Simulation summary

LAK on r²SCAN geometries run on P-4m2 phase of Si3Ge with indium substituted for 0.694% of its silicon atoms (2.5×10²⁰ dopants per cm³), ordered alloy, periodic array of neutral dopants, site beside 2 Si and 2 Ge, at the undoped r2SCAN lattice, site symmetry mm2, no spin-orbit coupling (remark: not checked against measurements; another form is close in energy, and other methods may prefer it) finished: energy of the conduction valley at 0.33 of the way from Γ to Z relative to the band edge (undoped host) = 0.156 eV, change on doping in the energy of the conduction valley at 0.33 of the way from Γ to Z relative to the band edge = -0.003 eV
HSE06 on r²SCAN geometries run on P-4m2 phase of Si3Ge with tellurium substituted for 6.25% of its germanium atoms (7.5×10²⁰ dopants per cm³), chemically ordered alloy, periodic neutral impurities, r2SCAN lattice of the undoped host, spin-orbit coupling neglected (remark: not checked against measurements) finished: energy of the conduction valley at 0.33 of the way from Γ to Z relative to the band edge (undoped host) = 0.179 eV, change on doping in the energy of the conduction valley at 0.33 of the way from Γ to Z relative to the band edge = 0.164 eV
HSE06 on r²SCAN geometries run on Si3Ge (P-4m2) with As on 6.25% of the Ge sites (7.5×10²⁰ cm⁻³), ordered alloy, periodic array of neutral dopants, at the undoped r2SCAN lattice, no spin-orbit coupling (remark: not checked against measurements) finished: energy of the conduction valley at 0.33 of the way from Γ to Z relative to the band edge (undoped host) = 0.179 eV, change on doping in the energy of the conduction valley at 0.33 of the way from Γ to Z relative to the band edge = 0.056 eV